Simulation summary

CrSi2N4 [R3m]
functional: DFT-r2SCAN
atomic volume: 10.0 Å^3/atom

rhombohedral Na2Pb2TeSe2 [R-3m, rhombohedral], start: r²SCAN
functional: GW (G₀W₀@r2SCAN)
theoretical bandgap energy: 2.12 eV

triclinic AgSnF6 [P-1, triclinic]
functional: r2SCAN+rVV10
E_f: -2.20 eV atom⁻¹

orthorhombic NaLaCO4(001) slab [Pnma, orthorhombic]
functional: r2SCAN+rVV10
ionization potential (semilocal DFT): 5.16 eV
CBM depth below vacuum (semi-local functional): 0.44 eV